According to HSE06, the (110) surface of Sc3BC3 in P4/mmm (4.7 Å film) (remark: doubtful: it includes the strain energy of another functional's geometry) has a surface energy per unit area of 1.2 J/m^2.
According to r²SCAN, the PdZn5(110) surface in Amm2 (3.5 Å thick) has a surface energy per unit area of 1.0 J/m^2.
At the BEEF-vdW level, the Ag2CuSnSe4(100) surface in I-42m (8.5 Å thick) (remark: doubtful: it includes the strain energy of another functional's geometry) shows a surface energy per unit area of 0.4 J/m^2.
At the r²SCAN level, the (100) surface of In5GaAs2Sb4 in C2 (20.1 Å film) shows a surface energy per unit area of 0.5 J/m^2.
According to r²SCAN, the Ga2AlB2P5(010) surface in Cm (5.3 Å thick) has a surface energy per unit area of 1.1 J/m^2.
According to GGA-PBEsol, the In3Ga2As3Sb2(010) surface in Imm2 (6.5 Å thick) has a surface energy per unit area of 0.6 J/m^2.
At the LDA level, the CsIBr2(10-10) surface in R-3m (14.8 Å thick) (remark: doubtful: it includes the strain energy of another functional's geometry) shows a surface energy per unit area of 0.2 J/m^2.
According to HSE06, the Ca2VO4(010) surface in Pbam (9.2 Å thick) has a surface energy per unit area of 1.3 J/m^2.
According to r²SCAN, the TlMnCl3(010) surface in Pnma (7.5 Å thick) has a surface energy per unit area of 0.2 J/m^2.
At the WC level, the MgZnO2(010) surface in Pmc21 (11.2 Å thick) (remark: doubtful: it includes the strain energy of another functional's geometry) shows a surface energy per unit area of 1.4 J/m^2.
According to PET-MAD-S 1.6 (machine-learned potential), the Tl5BiTe4(110) surface in C2/m (8.8 Å thick) has a surface energy per unit area of 0.2 J/m^2.
According to WC, the paramontroseite VO2(100) surface (13.9 Å thick) (remark: doubtful: it includes the strain energy of another functional's geometry) has a surface energy per unit area of 0.6 J/m^2.
At the BEEF-vdW level, the PtNi2Cu3(010) surface in Cm (7.8 Å thick) (remark: doubtful: it includes the strain energy of another functional's geometry) shows a surface energy per unit area of 1.8 J/m^2.
According to EAM (force field), the (110) surface of Ag4Cu3 in C2/m (10.9 Å film) has a surface energy per unit area of 1.2 J/m^2.
According to GGA-PBEsol, the Pt3NiAl5(11-20) surface in P3m1 (4.1 Å thick) has a surface energy per unit area of 1.5 J/m^2.
At the GGA-PBEsol level, the (010) surface of MgBe2Se3 in Cc (5.8 Å film) shows a surface energy per unit area of 0.6 J/m^2.